PBEsol run on AuTi, slab cut parallel to the (100) plane, thickness ~14 Å, Cu replacing the outermost Au atoms finished: net spin moment = 0.39 Bohr magnetons per atom